Simulation summary

PdNb2Si2 (P4/mbm) by DFT-PBEsol → volume 14.9 Å³/atom
GaRbPH (P3m1) by HISS → calculated band gap 2.89 eV
MoMg3N4(110) surface (C2/m), 11.2 Å film by HISS → ionization potential 5.40 eV
Zn3Se2Te (P3m1), Br replacing Se (site 1 of 2), 1 in 8 by rSCAN (remark: doubtful: it includes the strain energy of another functional's geometry) → substitution energy 1.48 eV
Hf2Ta3Nb2C7 (I4mm) by AM05 → density of states within about 0.4 eV of the Fermi level 0.304 states/eV per atom
Pt6FeV2(10-10) surface (P-62m), 6.4 Å film by PBEsol+DMFT (remark: not the ground state) → calculated band gap 0.00 eV
NiScMg (P4/mmm) by PBEsol+DMFT → largest lasting moment of a d shell in the paramagnet 0.064 μB, largest instantaneous moment of a d shell 0.969 μB, mass enhancement of the quasiparticles 1.119
Fe6Nb7 (R-3m) by MACE-MPA-0 (machine-learned potential) → formation energy -0.11 eV/atom
Co4CuSe8 (F-43m), (001) surface, 14.6 Å film by DFT-PBEsol → surface energy 0.42 J/m2
Ag3Sc3Mg2 (C2/m), neutral vacant Sc site (next to 8 Ag and 6 Sc), 32-atom cell, from the pure elements by DFT (r2SCAN) → formation energy 1.60 eV
BiAs3S6 (P2_1/m), nanosheet, 1 layer by PET-OMAD-S+D3(BJ) (machine-learned potential) → cleavage energy 0.92 J/m2
AlRu4Ta2Ti, thin film exposing the (110) face, about 9 Å thick, with Ag for the outermost Al by hybrid DFT (HSE06) → calculated band gap 0.00 eV
ordered W0.75Mo0.25 (I4/mmm), neutral vacant Mo site, 32-atom cell by DFT-PBEsol → density of states within about 0.4 eV of the Fermi level 0.539 states/eV per atom
In4AuAg3O8 (R-3m) by SevenNet-l3i5+D3(BJ) (machine-learned potential) → elastic constant C44 12.17 GPa, highest zone-centre vibration of the computed cell 586.6 cm⁻¹, energy of mixing from AgInO2 and AuInO2 in the R-3m structure -8.365 meV/atom, Poisson's ratio (Hill average) 0.388, longitudinal speed of sound in a polycrystal 4.562 km/s, transverse speed of sound in a polycrystal 1.954 km/s
AlY2(010) surface (Pnma), 10.1 Å film by DFT (r2SCAN) → work function 3.52 eV
InN, Cl replacing N, 1 in 18 by DFT (r2SCAN) → lattice constant a 3.590 Å, lattice constant c 5.833 Å, mean distance from the doped site to its 4 nearest neighbours 2.649 Å, change in volume per atom 4.381 %
SrTa4O11 (P6322), Bi substituting for Ta (site 1 of 2), 1 in 8 by DFT-PBEsol → substitution energy 7.68 eV
SnRb2Sb2 (Ibam) by hybrid DFT (HSE06) → calculated widest gap near the Fermi level 1.201 eV, calculated gap between filled and empty levels 1.201 eV
MnCo4Ni4 (I4/mmm), (100) surface, 14.8 Å film by DFT-PBEsol → density of states within about 0.2 eV of the Fermi level 1.276 states/eV per atom, spin polarisation near the Fermi level -50.37 %, largest spin moment on one atom 2.987 μB
VSe5 (Cmcm) by HSE06+D3(BJ) → calculated band gap 0.00 eV
MoVS3Te (P3m1), Sb substituting for Mo (3-fold site), 1 in 6 by SOGGA → density of states within about 0.4 eV of the Fermi level 0.476 states/eV per atom, spin polarisation near the Fermi level -19.57 %, net spin moment of the cell 4.319 μB, largest spin moment on one atom 0.760 μB
AlNi5Pt6(100) surface (C2/m), 6.5 Å film by DFT-PBEsol → density of states within about 0.2 eV of the Fermi level 1.359 states/eV per atom, spin polarisation near the Fermi level -58.84 %, largest spin moment on one atom 0.794 μB
Cu2ZnSnSe4 (I-42m), Na substituting for Sn, 1 in 4 by DFT (r2SCAN) → substitution energy 0.55 eV
Zr2Ge, (100) film, about 8 Å thick by GAM → work function 3.41 eV
Pd6ScGe2 (P-62m) by r²SCAN+rVV10 → formation energy -0.58 eV/atom
PdPt2Sr4 (R-3m) by SOGGA11 → formation energy -0.46 eV/atom
PtSSe, As replacing Se (site 2 of 3) in a sheet, 1 in 9 by r²SCAN+D3(BJ) → calculated widest gap near the Fermi level 1.347 eV, calculated gap between filled and empty levels 0.000 eV
Sn2CoZr6 (P-62m), neutral Zr-on-Sn antisite defect, 27-atom cell by DFT (r2SCAN) → mean outward shift of the defect site's first shell of neighbours 0.037 Å, largest shift of a host atom 0.120 Å
CrInO2(11-20) surface (R-3m), 4.5 Å film by PBEsol+DMFT → calculated band gap 0.00 eV
CoY3Te(110) surface (P2_1/m), 10.4 Å film by DFT (LDA) → work function 3.45 eV
Sn3Ge4Si5 (Cm), In replacing Sn (next to 2 Ge, 1 Si and 1 Sn), 1 in 6 by DFT (r2SCAN) → lattice constant a 21.43 Å, lattice constant b 4.019 Å, lattice constant c 6.765 Å, mean distance from the doped site to its 4 nearest neighbours 2.648 Å, change in volume per atom -0.307 %
Ti2PbCaO6 (Amm2), neutral vacant O site (site 3 of 4), 30-atom cell, from the pure elements by SCAN+rVV10 (remark: doubtful: it includes the strain energy of another functional's geometry) → formation energy 5.72 eV